Relaxed structures from a DFT study of gaseous ScCl2(OSiMe3); name: dichloro(trimethylsiloxo)scandium

They can include metastable forms and fragments. An ion may have rearranged or come apart. Learned potentials proposed many of the starting structures.

The neutral form of ScCl2(OSiMe3) (3 C, 2 Cl, 9 H, 1 O, 1 Sc and 1 Si atoms, singlet), relaxed in ωB97X-D3(BJ):
17
pbc="F F F"
Sc -2.223 0.759 2.062
Cl -2.989 2.924 2.227
Cl -2.981 -0.964 3.385
C -0.331 -1.587 -1.16
Si 0.257 -0.068 -0.253
C 0.54 1.344 -1.438
C 1.806 -0.437 0.718
O -0.928 0.382 0.823
H 0.429 -1.934 -1.879
H -0.533 -2.412 -0.458
H -1.256 -1.383 -1.722
H -0.379 1.584 -1.995
H 1.323 1.09 -2.17
H 0.858 2.252 -0.902
H 2.623 -0.749 0.046
H 2.149 0.45 1.274
H 1.635 -1.251 1.441

The cation of ScCl2(OSiMe3) (3 C, 2 Cl, 9 H, 1 O, 1 Sc and 1 Si atoms, charge +1, doublet), relaxed in ωB97X-D3(BJ):
17
pbc="F F F"
Sc 1.922 -0.662 2.408
Cl 1.817 -2.648 3.449
Cl 3.708 -0.011 1.179
C 0.927 1.169 -1.126
Si -0.514 0.004 0.091
C -0.657 -1.496 -0.961
C -1.908 1.196 0.152
O 0.358 -0.141 1.413
H 1.799 0.509 -1.042
H 0.368 1.173 -2.07
H 0.947 2.097 -0.543
H 0.312 -1.997 -1.109
H -1.103 -1.264 -1.939
H -1.327 -2.203 -0.439
H -2.728 0.716 0.717
H -1.637 2.126 0.673
H -2.284 1.432 -0.855

The anion of ScCl2(OSiMe3) (3 C, 2 Cl, 9 H, 1 O, 1 Sc and 1 Si atoms, charge -1, doublet), relaxed in ωB97X-D3(BJ):
17
pbc="F F F"
Sc -2.313 0.791 2.144
Cl -3.387 2.948 2.053
Cl -2.811 -0.86 3.824
C -0.298 -1.558 -1.24
Si 0.206 -0.06 -0.216
C 0.597 1.343 -1.41
C 1.797 -0.5 0.691
O -0.955 0.361 0.811
H 0.496 -1.853 -1.947
H -0.513 -2.417 -0.584
H -1.212 -1.341 -1.819
H -0.3 1.618 -1.989
H 1.394 1.063 -2.12
H 0.925 2.239 -0.858
H 2.597 -0.794 -0.01
H 2.154 0.358 1.283
H 1.622 -1.338 1.387

The neutral form of ScCl(OSiMe3) (3 C, 1 Cl, 9 H, 1 O, 1 Sc and 1 Si atoms, doublet), relaxed in ωB97X-D3(BJ):
16
pbc="F F F"
Sc 0.826 1.138 -3.064
Cl 1.838 -0.413 -4.442
C -1.473 -1.081 -0.124
Si -0.099 0.162 0.116
C 1.451 -0.7 0.702
C -0.619 1.466 1.35
O 0.214 0.896 -1.33
H -2.392 -0.593 -0.485
H -1.185 -1.85 -0.859
H -1.711 -1.592 0.824
H 1.782 -1.456 -0.029
H 1.279 -1.213 1.662
H 2.275 0.017 0.845
H 0.177 2.215 1.493
H -0.837 1.012 2.33
H -1.525 1.992 1.011

The cation of ScCl(OSiMe3) (3 C, 1 Cl, 9 H, 1 O, 1 Sc and 1 Si atoms, charge +1, singlet), relaxed in ωB97X-D3(BJ):
16
pbc="F F F"
Sc 1.119 2.232 0.361
Cl 0.517 3.909 -0.99
C 0.135 -1.534 1.454
Si -0.264 -0.091 0.383
C -1.759 -0.224 -0.678
C 1.287 0.21 -0.804
O -0.211 1.352 1.228
H -0.669 -1.67 2.196
H 0.202 -2.459 0.861
H 1.08 -1.402 2.003
H -1.715 -1.118 -1.319
H -2.656 -0.31 -0.043
H -1.883 0.663 -1.318
H 1.286 -0.746 -1.351
H 1.226 0.956 -1.627
H 2.307 0.233 -0.356

The anion of ScCl(OSiMe3) (3 C, 1 Cl, 9 H, 1 O, 1 Sc and 1 Si atoms, charge -1, singlet), relaxed in ωB97X-D3(BJ):
16
pbc="F F F"
Sc 0.635 0.301 -3.411
Cl 2.359 -0.889 -4.543
C -1.629 -0.978 0.327
Si -0.112 0.095 0.032
C 1.341 -0.704 0.922
C -0.425 1.772 0.824
O 0.191 0.25 -1.542
H -2.511 -0.539 -0.167
H -1.477 -1.985 -0.096
H -1.849 -1.084 1.403
H 1.546 -1.705 0.508
H 1.145 -0.811 2.003
H 2.253 -0.097 0.795
H 0.453 2.426 0.698
H -0.636 1.679 1.904
H -1.283 2.269 0.344
